First-principles data

- Co<sub>3</sub>FeSi<sub>8</sub> (Pm-3m): r2SCAN formation enthalpy -0.3 eV atom⁻¹
- Cr<sub>4</sub>Mn<sub>3</sub>S<sub>8</sub>SbZn<sub>2</sub> (P31m), (10-11) facet: r2SCAN surface energy per unit area 0.6 J/m2